Simulation summary

crystal & case & theory & remark & result \\
\hline
regular Si-Si bond with 2 added F atoms near the SiO2/Si0.75Ge0.25(001) interface, Si0.75Ge0.25 strained to Si & 1.5 Å into the Si0.75Ge0.25 from interface 1 & TASK & one site in one model; one charge is only metastable; includes a wider rearrangement of the stack; the same calculation in HSE06 missed its lab check & transition level above valence band of Si0.75Ge0.25 (+2/+1) -0.25 eV \\
Si vacancy with added 3 H near the interface of pseudomorphic Si0.75Ge0.25 on Si(001) & 3.4 Å into the Si from interface 1 & HISS & one site in one model; the same calculation in HSE06 missed its lab check & transition level above valence band of Si0.75Ge0.25 (0/-1) 0.96 eV \\